DFT results

We ran r²SCAN+rVV10 on R-3m MoB2(10-14) on Fm-3m CaS(100) (remark: this method failed a lab check: work of separation) and found that its interfacial work of separation is 1.06 J m⁻². We ran r²SCAN+rVV10 on scandium(0001)/1L-antimonene (remark: the sheet didn't stay whole) and found that its rigid work of separation is 3.23 J m⁻², its interlayer distance is 2.26 Å, its WF of the contact is 3.50 eV and its E_vac(with sheet) − E_vac(without sheet) is 0.792 eV.